According to r2SCAN, SrCuCrF7 (space group Imma) has a max. AM spin splitting of 0.25 eV, a mean altermagnetic spin-splitting energy ⟨ΔE⟩ of 0.055 eV and an energy of the lowest non-altermagnetic order relative to the lowest altermagnetic order of 0.3 meV per magnetic atom.
At the r²SCAN+U level, β-manganese dioxide shows a max. AM spin splitting of 0.62 eV, a mean altermagnetic spin-splitting energy ⟨ΔE⟩ of 0.087 eV and an energy of the lowest non-altermagnetic order relative to the lowest altermagnetic order of 0.1 meV per magnetic atom.
According to r2SCAN, La2CoO3F3 (space group #15) has a max. AM spin splitting of 0.11 eV, a mean altermagnetic spin-splitting energy ⟨ΔE⟩ of 0.013 eV and an energy of the lowest non-altermagnetic order relative to the lowest altermagnetic order of 0.0 meV per magnetic atom.
At the r²SCAN+U level, Cr2ClF5 (space group #109) shows a max. AM spin splitting of 0.27 eV, a mean altermagnetic spin-splitting energy ⟨ΔE⟩ of 0.050 eV and an energy of the lowest non-altermagnetic order relative to the lowest altermagnetic order of 9.6 meV per magnetic atom.